Simulation summary

formula & space group & case & functional & remark & result \\
\hline
BaPt2P & I41/amd & (116) surface, ending in half a plane of Pt over BaPtP & r2SCAN+rVV10 & - & directionally averaged tensile surface stress 1.5 N/m \\
wurtzite GaN & P63mc & Be on Ga's site next to a vacancy of Ga & HSE06 hybrid DFT & Be_Ga–v_Ga(+2) can rearrange into a lower defect; the host may rearrange around Be_Ga–v_Ga(+2); Be_Ga–v_Ga can rearrange into a lower defect & complex binding energy (positive = bound) for Be$_{Ga}^{×}$ + V$_{Ga}^{•}$ + h⁺ → (Be$_{Ga}$–V$_{Ga}$)$^{••}$ 1.36 eV \\
AgZnPO$_4$ & P2$_1$ & H$_{i}$ & HSE06 hybrid DFT & - & ε(+1/-1) − E$_v$ 3.12 eV; E$_c$ − ε(+1/-1) 0.77 eV \\
Rb$_2$UO$_2$Cl$_4$·2H$_2$O & P$\bar{1}$ & (001)-oriented surface, terminated by H (out of ClH) over OH, Cl (out of ClH) and Rb, from the bulk band edges & r2SCAN meta-GGA & - & electron affinity χ 5.20 eV \\